Calculated properties

Compound	Symmetry	Theory	Result
RaNb5O8	P4/m	DFT-r2SCAN	average atomic basin volume of radium from Bader analysis 24.6 Å^3; average atomic basin volume of niobium from Bader analysis 11.9 Å^3; average atomic basin volume of oxygen from Bader analysis 12.4 Å^3
Hf2NbZn2	C2/m	DFT-r2SCAN	average atomic basin volume of hafnium from Bader analysis 17.0 Å^3; average atomic basin volume of niobium from Bader analysis 20.4 Å^3; average atomic basin volume of zinc from Bader analysis 17.8 Å^3
MgIn4Ga	Pmmm	DFT-r2SCAN	average atomic basin volume of magnesium from Bader analysis 8.1 Å^3; average atomic basin volume of indium from Bader analysis 28.8 Å^3; average atomic basin volume of gallium from Bader analysis 20.4 Å^3
Sc4VRu5	P4/mmm	DFT-r2SCAN	average atomic basin volume of scandium from Bader analysis 9.9 Å^3; average atomic basin volume of vanadium from Bader analysis 9.9 Å^3; average atomic basin volume of ruthenium from Bader analysis 21.4 Å^3
YMg4Cu2	Cmmm	DFT-r2SCAN	average atomic basin volume of yttrium from Bader analysis 18.0 Å^3; average atomic basin volume of magnesium from Bader analysis 12.6 Å^3; average atomic basin volume of copper from Bader analysis 36.8 Å^3
ScPd6Al	P4/mmm	DFT-r2SCAN	average atomic basin volume of scandium from Bader analysis 9.8 Å^3; average atomic basin volume of palladium from Bader analysis 17.2 Å^3; average atomic basin volume of aluminum from Bader analysis 7.5 Å^3
V2Mn	Cmcm	DFT-r2SCAN	average atomic basin volume of vanadium from Bader analysis 11.6 Å^3; average atomic basin volume of manganese from Bader analysis 14.6 Å^3
RbLiCoI4	P21/m	r2SCAN+U+rVV10	average atomic basin volume of rubidium from Bader analysis 30.9 Å^3; average atomic basin volume of lithium from Bader analysis 4.4 Å^3; average atomic basin volume of cobalt from Bader analysis 15.1 Å^3; average atomic basin volume of iodine from Bader analysis 52.0 Å^3
RbZn4AsP2	P4/mmm	DFT-r2SCAN	average atomic basin volume of rubidium from Bader analysis 28.1 Å^3; average atomic basin volume of zinc from Bader analysis 14.2 Å^3; average atomic basin volume of arsenic from Bader analysis 24.9 Å^3; average atomic basin volume of phosphorus from Bader analysis 30.3 Å^3
La4FeGa	P-1	DFT-r2SCAN	average atomic basin volume of lanthanum from Bader analysis 29.6 Å^3; average atomic basin volume of iron from Bader analysis 24.0 Å^3; average atomic basin volume of gallium from Bader analysis 35.3 Å^3
RbAg2Zn2Br7	R32	r2SCAN+rVV10	average atomic basin volume of rubidium from Bader analysis 28.7 Å^3; average atomic basin volume of silver from Bader analysis 27.5 Å^3; average atomic basin volume of zinc from Bader analysis 13.7 Å^3; average atomic basin volume of bromine from Bader analysis 39.5 Å^3
CuMgPtO4	Imma	r2SCAN+U	average atomic basin volume of copper from Bader analysis 11.6 Å^3; average atomic basin volume of magnesium from Bader analysis 4.5 Å^3; average atomic basin volume of platinum from Bader analysis 12.3 Å^3; average atomic basin volume of oxygen from Bader analysis 12.3 Å^3